A substitutional Sb impurity at the Te site (site 3 of 4) in rhombohedral Cd5ZnTe6 (space group No. 146) (site fraction 1/12) was studied in HSE06, where its computed HOMO-LUMO gap equals 0.000 eV.